DFT results

According to DFT (PBEsol), orthorhombic SnSr₂Sb₂ (Cmc2₁) has a ΔEf of -0.75 eV per atom.